formula & system & method & remark & defect-induced initial-state W 4f binding-energy shift for one atom 3.1 Å from the defect center (lower-valued of 2 site types at that distance) [eV] & defect-induced ΔE_B(W 4f) (initial state, one atom 3.1 Å from the defect center, higher of 2 distinct values there) [eV] & change in W 4f binding energy on introducing the defect (initial-state model, 2-atom average at 3.2 Å from the defect centre) [eV] & defect-induced initial-state Si 2p CLS of a single atom at 3.2 Å from the centre of the defect [eV] & defect-induced initial-state O 1s CLS of a single atom at 3.3 Å from the centre of the defect [eV] & defect-induced initial-state Si 2p CLS of a single atom at 3.4 Å from the centre of the defect [eV] \\
\hline
amorphous SiO2 between W(110) electrodes with 1.8 more O per nm² & W vacancy (in the electrode's outer plane; nearest its centre are O at 2.1 Å, O at 2.5 Å and W at 2.7 Å) in a stack & PBEsol on r2SCAN geometries & atoms' shifts narrowly missed their lab check; one small model of the interface; the stack has a lower, rebuilt form & -0.12 & 0.12 & -0.15 & -0.14 & -0.25 & -0.21 \\